DFT results

When HfNb2Au6 (R-3m) is calculated with r2SCAN, the reflectance at a wavelength of 450 nm is 54 %, the reflectance at a wavelength of 550 nm is 61 %, the reflectance at a wavelength of 633 nm is 62 % and the reflectance at a wavelength of 650 nm is 62 %.